Computed values

Calculations on the junction between KNbO3 and Ca0.5Pb0.5Zr0.75Ti0.25O3, strained to Ca0.5Pb0.5Zr0.75Ti0.25O3 (001) with a dielectric-dependent hybrid with spin–orbit coupling (remark: this method failed a lab check: barrier for electrons) yield a conduction band offset (second layer relative to the first layer) of 1.296 eV.

Calculations on the junction between InGaN (In fraction 0.0625) and AlGaN (Al fraction 0.25), strained to GaN (0001) with HSE06 with spin–orbit coupling yield a conduction band offset (second layer relative to the first layer) of 0.461 eV, a calculated band gap Eg of the first layer of 2.962 eV and a calculated band gap Eg of the second layer of 3.683 eV.

Calculations on the junction between InP and InGaAs (In fraction 0.875), strained to InAs0.1875P0.8125 (001) with HSE06 with spin–orbit coupling yield a conduction band offset (second layer relative to the first layer) of -0.463 eV, a valence band offset (first layer relative to the second layer) of -0.493 eV, a calculated band gap Eg of the first layer of 1.320 eV and a calculated band gap Eg of the second layer of 0.363 eV.

Calculations on In0.5625Al0.4375Sb/InAs0.5Sb0.5 on In0.5625Al0.4375Sb(001) with HSE06 with spin–orbit coupling (remark: a layer has next to no gap) yield a conduction band offset (second layer relative to the first layer) of -0.902 eV, a valence band offset (first layer relative to the second layer) of 0.014 eV, a calculated band gap Eg of the first layer of 0.883 eV and a calculated band gap Eg of the second layer of -0.005 eV.